When the (010) surface of GeSiO4 [P21/c] (4.3 Å film) is calculated with HSE06@PBE, the computed band gap is 4.96 eV. We ran r²SCAN on the (11-20) surface of MoWN2 [P-6m2] (4.3 Å film) and found that its work function is 4.29 eV. When an ordered PbS0.8Se0.2(010) slab [C2/m] (slab thickness = 8.6 Å) is calculated with GGA-PBE, the surface energy is 0.23 J/m². When a neutral vacant Zn site in ordered Mg0.8Zn0.2O [R-3m] (40-atom simulation cell, with respect to the elemental phases) is calculated with r²SCAN, the formation energy is 5.99 eV. When LaYTe6 [Amm2] is calculated with PBE+D3(BJ), the formation energy is -1.03 eV per atom. When an InGaAlP3(11-20) slab [P3m1] (slab thickness = 7.9 Å) is calculated with LDA, the ionization energy is 5.65 eV. When a neutral vacant Cd site (site 2 of 2) in a sheet of Cd2AsPSe6 (calculated in a cell of 30 atoms) is calculated with GGA-PBEsol, the work function is 5.91 eV. We ran GGA-PBE on Ta2TiVO8 [Cm] and found that its density of states within about 0.4 eV of the Fermi level is 0.316 states/eV per atom, its spin polarisation near the Fermi level is 56.29 % and its largest spin moment on one atom is 2.166 μB.